Crystal	Case	Theory	Remark	Isotropic ¹⁷⁷Hf hyperfine coupling a [MHz]	Axial ¹⁷⁷Hf hyperfine coupling b (A∥ = a + 2b) [MHz]
monoclinic HfO₂	cobalt-on-hafnium substitution (Co_Hf), charge -2, spin 3/2, about C1 symmetry, nucleus: Hf with 7 O at 1.97 to 2.29 Å, 3.84 Å from the atom with the most spin	HSE06	hardly checked against measurements for such a metal; the isotropic part lacks core polarization	2.91	0.17